| compound | system | method | remark | one third of the trace of the static dielectric tensor at fixed strain | ε$_{min}$^S (static, smallest principal value) | second-largest principal static permittivity at constant strain | highest principal static k value at fixed strain |
|---|---|---|---|---|---|---|---|
| t-phase Hf$_{0.5}$Zr$_{0.5}$O$_2$ (P42/nmc) doped with 6.25% Sc (cation-site basis) and 3.12% F (anion-site basis) | zero pressure, one Hf$_{15}$Zr$_{15}$Sc$_2$O$_{62}$F$_2$ SQS | r²SCAN+rVV10 | this method missed its lab check; the cell is held, and may deform if free | 57.1 | 18.4 | 73.0 | 80.0 |